First-principles data

We ran LDA on HgCuAgGeTe4 (Ama2, No. 40) and found that its DOS near EF (about ±0.4 eV) is 0.420 states/eV per atom.
We ran r²SCAN+rVV10 on CrCs4SiBr12 (R-3m, No. 166) and found that its DOS near EF (about ±0.4 eV) is 0.934 states/eV per atom, its spin polarization ratio near the Fermi energy is 22.61 % and its maximum local spin moment is 2.591 μ_B.
We ran rev-vdW-DF2 on Bi3S3Se2 (I4/mmm, No. 139) and found that its DOS near EF (about ±0.4 eV) is 0.483 states/eV per atom.
We ran r²SCAN on Ga4In3N4As3 (R3m, No. 160) and found that its DOS near EF (about ±0.4 eV) is 0.091 states/eV per atom.
When PtY2 (Pnma, No. 62) (+1% (100) biaxial strain) is calculated with r²SCAN, the DOS near EF (about ±0.4 eV) is 0.894 states/eV per atom, the E_strained − E_unstrained is 1.703 meV/atom and the average in-plane stress (tensile positive) is 1.138 GPa.
When Sn8Ge7Si (P3m1) (+1.5% biaxial strain in the (11-20) plane) is calculated with TM, the DOS near EF (about ±0.4 eV) is 0.151 states/eV per atom.
When Pd4CoNiIn6 (I4/mmm) is calculated with GGA-PBEsol, the DOS near EF (about ±0.4 eV) is 0.472 states/eV per atom, the spin polarization ratio near the Fermi energy is -15.48 %, the G_VRH is 40.59 GPa, the modulus of elasticity (Hill average) is 110.9 GPa, the second-order elastic constant C11 is 207.0 GPa and the second-order elastic constant C12 is 84.41 GPa.
We ran BEEF-vdW on Sn2P3O10 (Cm) (on the lattice of Pb2P3O10) (remark: doubtful: the average over energy may be far from the value at the Fermi level itself, and can even change the other way) and found that its DOS near EF (about ±0.4 eV) is 0.231 states/eV per atom.
When AmAs (R-3m) is calculated with r²SCAN (remark: not the ground state), the DOS near EF (about ±0.4 eV) is 1.668 states/eV per atom and the maximum local spin moment is 6.171 μ_B.
When Ta3SnSe6Te2 (P3m1, No. 156) (P = 4.5 GPa) is calculated with LDA+SOC, the DOS near EF (about ±0.4 eV) is 0.537 states/eV per atom.
When Au3Ag4Cu2In3 (P3m1) is calculated with r²SCAN+rVV10, the DOS near EF (about ±0.4 eV) is 0.246 states/eV per atom.
When GaCu2AgS4 (Pmn2_1, No. 31) (uniaxial strain ∥ [001]: -3%, transverse dimensions constant) is calculated with TPSS, the DOS near EF (about ±0.4 eV) is 0.661 states/eV per atom.
We ran rev-vdW-DF2 on 4Hb-TaS2 (uniaxially strained by -3% along [1-100]) and found that its DOS near EF (about ±0.4 eV) is 0.510 states/eV per atom, its E_strained − E_unstrained is 9.917 meV/atom and its tension-positive uniaxial stress is -5.481 GPa.
We ran r²SCAN on Al4PtNiCo4Ir2Ti4 (I-42m, No. 121) (uniaxially strained by +2% along [001]) and found that its DOS near EF (about ±0.4 eV) is 0.335 states/eV per atom, its spin polarization ratio near the Fermi energy is 70.61 %, its maximum local spin moment is 1.461 μ_B, its E_strained − E_unstrained is 2.836 meV/atom and its tension-positive uniaxial stress is 3.513 GPa.
We ran rev-vdW-DF2 on Pt2V2Se5Te3 (P3m1, No. 156) (spin polarization neglected) and found that its DOS near EF (about ±0.4 eV) is 0.687 states/eV per atom and its energy relative to the ferromagnetically initialized configuration is 150.6 meV per V atom.
When Sn6Ge5C (P3m1) is calculated with GGA-PBEsol, the DOS near EF (about ±0.4 eV) is 0.239 states/eV per atom.